Computed values

PBEsol gives Ba2TiMn3As4O2 in Fmmm, no. 69 (remark: not the ground state) a mean distance from Mn to its 2 nearest neighbours of 1.990 Å. DD-PBE0 gives MgZnIn2F6 in Fm-3m a calculated band gap of 4.44 eV.